Simulation summary

HSE06 on r2SCAN+rVV10 geometries run on monolayer H-MoTe2 on a polar monolayer of CuInP2S6, √3×√3 on 1×1 cells, rotated by 30°, the polar layer strained to fit, the polar layer's dipole towards H-MoTe2, which lies on its side with the Cu (remark: not checked against measurements) finished: valence band offset (H-MoTe2's edge minus the polar layer's) = 1.279 eV, valence band edge of H-MoTe2 relative to the vacuum below the polar layer = -5.839 eV, conduction band offset (H-MoTe2's edge minus the polar layer's) = -0.091 eV, conduction band edge of H-MoTe2 relative to the vacuum below the polar layer = -4.300 eV